DFT results

According to r2SCAN+rVV10, an anatase-based superlattice with TiO2 and SnO2 layers parallel to the (001) plane (alternating 2 and 2 cation planes, zero stress) (remark: not checked against measurements) has an energy relative to 0.5 anatase TiO2 + 0.5 rutile SnO2 of 235.3 meV per formula unit.